Compound	Symmetry	Theory	Density of states within about 0.4 eV of the Fermi energy [states/eV per atom]
HfTi4V2N7	R3m	PBEsol	0.499